DFT results

- hexagonal tin ditelluride (space group P63mc, no. 186), Bi substituting for Sn, 1 out of 8: MACE-MPA-0 (machine-learned potential) (remark: doubtful: it includes the strain energy of another functional's geometry) substitution energy 0.0 eV
- rhombohedral GST124 (space group R3m, no. 160), Cd substituting for Sb (site 1 of 2), 1 out of 8: DFT-LDA (remark: doubtful: it includes the strain energy of another functional's geometry) substitution energy -0.3 eV
- tetragonal CuSn4Ti (space group P4/mcc, no. 124), W substituting for Ti, 1 out of 4: DFT (PBEsol) substitution energy 1.1 eV
- rhombohedral Be17Hf2 (space group R-3m, no. 166), Ta substituting for Hf, 1 out of 4: MACE-MPA-0 (machine-learned potential) substitution energy 0.4 eV
- monoclinic AgAuS4 (space group P2/c, no. 13), As substituting for S (site 1 of 2), 1 out of 16: MACE-MPA-0 (machine-learned potential) substitution energy 0.1 eV
- orthorhombic IrMgO4 (space group Pnc2, no. 30), P substituting for O (next to 2 Ir and 1 Mg), 1 out of 16: DFT (PBEsol) substitution energy 1.6 eV
- trigonal MoP4TaW2 (space group P3m1, no. 156), Zr substituting for W (site 1 of 2), 1 out of 8: BEEF-vdW (remark: doubtful: it includes the strain energy of another functional's geometry) substitution energy -1.8 eV
- rhombohedral Co3Se2Sn2 (space group R-3m, no. 166), Te substituting for Se, 1 out of 8: DFT (PBEsol) substitution energy 1.0 eV
- trigonal Al4GaN6Sc (space group P3m1, no. 156), P substituting for N (site 2 of 6), 1 out of 24: r2SCAN meta-GGA substitution energy 4.3 eV
- cubic AuInLaSr (space group F-43m, no. 216), Lu substituting for La, 1 out of 8: vdW-DF2 (remark: doubtful: it includes the strain energy of another functional's geometry) substitution energy 0.7 eV
- trigonal Ba3LaO9Ta2 (space group P-3m1, no. 164), Sb substituting for Ta, 1 out of 6: optB86b-vdW (remark: doubtful: it includes the strain energy of another functional's geometry) substitution energy 3.0 eV
- orthorhombic HfLaNO2 (space group I212121, no. 24), S substituting for N, 1 out of 6: SCAN+rVV10 (remark: doubtful: it includes the strain energy of another functional's geometry) substitution energy 2.0 eV
- CaMg3 (space group P63/mmc), Sr substituting for Ca, 1 in 12: DFT (PBEsol) substitution energy 0.2 eV
- NbVO5 (space group Pnma), Mn substituting for V, 1 in 4: HSE06 hybrid DFT substitution energy 5.4 eV
- monoclinic Al2CoCu3Ti2 (space group Pm, no. 6), Ga substituting for Al (5-fold site), 1 out of 8: HSE06 hybrid DFT substitution energy 0.1 eV
- cubic strontium nickelate, Mg substituting for Ni, 1 out of 8: HSE06 hybrid DFT (remark: doubtful) substitution energy -1.6 eV
- monoclinic calcium metavanadate (space group C2/m, no. 12), Se substituting for O (site 1 of 3), 1 out of 36: DFT (PBEsol) substitution energy 3.3 eV
- monoclinic pentatungsten trisilicide (space group C2/c, no. 15), Bi substituting for W (15-fold site), 1 out of 20: r²SCAN+SOC (remark: doubtful: it includes the strain energy of another functional's geometry) substitution energy 5.1 eV
- Ga7AlN5P3 (space group P3m1), O substituting for N (site 5 of 5), 1 in 15: HSE06 hybrid DFT substitution energy -1.2 eV
- orthorhombic perovskite barium titanate, Ag substituting for Ti, 1 out of 8: SCAN+rVV10 (remark: doubtful: it includes the strain energy of another functional's geometry) substitution energy 11.3 eV
- orthorhombic Pt2Si3Ti3 (space group Cmcm, no. 63), Nb substituting for Ti (15-fold site), 1 out of 18: r²SCAN+SOC (remark: doubtful: it includes the strain energy of another functional's geometry) substitution energy 0.3 eV
- tetragonal Ga5In2Sb7 (space group I-4m2, no. 119), Hg substituting for Ga (site 2 of 3), 1 out of 10: SCAN+rVV10 (remark: doubtful: it includes the strain energy of another functional's geometry) substitution energy 0.6 eV
- monoclinic Cd4HgSe2Te3 (space group Cm, no. 8), Bi substituting for Te (site 2 of 3), 1 out of 9: MS-B86bl (remark: doubtful: it includes the strain energy of another functional's geometry) substitution energy 1.3 eV
- spinel ZnGa2O4 (space group Fd-3m), Nb substituting for Zn, 1 in 4: r²SCAN+rVV10 substitution energy 2.6 eV